Calculated properties

- GaAlSb2 (R3m), +1.2% biaxial strain in the (0001) plane: DFT-PBEsol ε⊥ (normal to the (0001) plane) -0.633 %
- Si2GeSn (R3m), -1.2% biaxial strain in the (0001) plane: DFT-PBEsol ε⊥ (normal to the (0001) plane) 0.590 %
- Ni2Ti2N3F3 (R3, rhombohedral), +2% biaxial strain in the (0001) plane: DFT-PBE ε⊥ (normal to the (0001) plane) -1.660 %
- InGa3Al2N6 (R3), -3% biaxial strain in the (0001) plane: DFT-PBEsol ε⊥ (normal to the (0001) plane) 1.690 %